rutile titanium(IV) oxide, on the r2SCAN structure
functional: PBE0
calculated VBM–CBM gap: 4.14 eV
observed: band gap 3.0 eV (rutile)